Calculated properties

Task: estimate the transition-state theory on HSE06-D3(BJ)//r2SCAN+rVV10 with a ωB97M-V cluster correction result for the etch step (*N)2(*NH)Si(OCH3) + HCl(g) → (*N)2(*NH)SiCl + CH3OH(g) (HCl replacing OCH3) on β-phase Si₃N₄ (0001) surface functionalized with NH₂ at 6.0 groups/nm² and NH at 6.0 groups/nm² (in-plane cell area of 1.50 nm²) (remark: r2SCAN+rVV10 missed its lab check on barriers; a higher saddle may lie on the way; the saddle may be that of another motion).
Answer: log10 of the rate of crossing the barrier in s⁻¹ (from the gas at 1 Torr, per free site, 250 °C) -11.1 and log10 of the rate of crossing the barrier in s⁻¹ (from the gas at 1 Torr, per free site, 600 °C) -5.2

Q: What does transition-state theory on rev-vdW-DF2//r2SCAN+rVV10 give for the reaction Si2H6(g) + H* → SiH3* + SiH4(g) (exchange with a surface group; the molecule's Si atom bonds to the surface group's H atom, and the rest of the molecule stays on the surface) at a surface P atom on H-capped (2×2) GaP(001) (1 H/dimer, cell area 1.18 nm²) (remark: not checked against measurements)?
A: The log10 of the rate of crossing the barrier in s⁻¹ (from the gas at 1 Torr, per free site, 400 °C) is -6.2, the log10 of the rate of crossing the barrier in s⁻¹ (from the gas at 1 Torr, per free site, 550 °C) is -4.5, the log10 of the rate of crossing the barrier in s⁻¹ (from the gas at 1 Torr, per free site, 700 °C) is -3.2, the log10 of the rate constant of crossing the barrier in s⁻¹ (from the adsorbed state, 400 °C) is 1.0, the log10 of the rate constant of crossing the barrier in s⁻¹ (from the adsorbed state, 550 °C) is 3.2 and the log10 of the rate constant of crossing the barrier in s⁻¹ (from the adsorbed state, 700 °C) is 4.7.

Task: estimate the transition-state theory on rev-vdW-DF2//r2SCAN+rVV10 result for the etch step (*O)2SiF2 + HF(g) → (*O)SiF3 + *OH (HF breaking the Si-O back bond, with a neighbouring group of the surface as the proton's relay; once the site has reacted with 1 HF) on (101̄0) α-quartz SiO₂ bearing 7.6 vicinal OH groups per nm² (in-plane cell area of 1.31 nm²) (remark: r2SCAN+rVV10 missed its lab check on barriers).
Answer: log10 of the rate of crossing the barrier in s⁻¹ (from the gas at 1 Torr, per free site, 250 °C) -4.0, log10 of the rate of crossing the barrier in s⁻¹ (from the gas at 1 Torr, per free site, 600 °C) -1.7, log10 of the rate constant of crossing the barrier in s⁻¹ (from the adsorbed state, 25 °C) -9.6, log10 of the rate constant of crossing the barrier in s⁻¹ (from the adsorbed state, 250 °C) -0.4 and log10 of the rate constant of crossing the barrier in s⁻¹ (from the adsorbed state, 600 °C) 4.4

Q: What does transition-state theory on HSE06-D3(BJ)//r2SCAN+rVV10 with a CCSD(T) cluster correction give for the etch step (*Ge)GeH2(OH) + HCl(g) → *GeH + GeH2Cl(OH)(g) (HCl breaking the last Ge-Ge back bond) on (111)-oriented germanium in which every top surface atom carries one H atom (in-plane cell area of 1.25 nm²) (remark: r2SCAN+rVV10 missed its lab check on barriers)?
A: The log10 of the rate of crossing the barrier in s⁻¹ (from the gas at 1 Torr, per free site, 25 °C) is -23.1, the log10 of the rate of crossing the barrier in s⁻¹ (from the gas at 1 Torr, per free site, 250 °C) is -12.1, the log10 of the rate of crossing the barrier in s⁻¹ (from the gas at 1 Torr, per free site, 600 °C) is -6.1, the log10 of the rate constant of crossing the barrier in s⁻¹ (from the adsorbed state, 25 °C) is -19.0, the log10 of the rate constant of crossing the barrier in s⁻¹ (from the adsorbed state, 250 °C) is -5.7 and the log10 of the rate constant of crossing the barrier in s⁻¹ (from the adsorbed state, 600 °C) is 1.4.

Task: estimate the transition-state theory on HSE06-D3(BJ)//r2SCAN+rVV10 result for the reaction SiH2Cl2(g) + H* → SiH2Cl* + HCl(g) (exchange with a surface group; the two bonds swap partners) at a surface Si atom on H-covered 3C-SiC(001)-2×1 (1.52 nm² cell) (remark: not checked against measurements).
Answer: log10 of the rate of crossing the barrier in s⁻¹ (from the gas at 1 Torr, per free site, 1100 °C) -5.5, log10 of the rate of crossing the barrier in s⁻¹ (from the gas at 1 Torr, per free site, 1350 °C) -4.1, log10 of the rate of crossing the barrier in s⁻¹ (from the gas at 1 Torr, per free site, 1600 °C) -3.1 and log10 of the rate constant of crossing the barrier in s⁻¹ (from the adsorbed state, 1100 °C) 3.4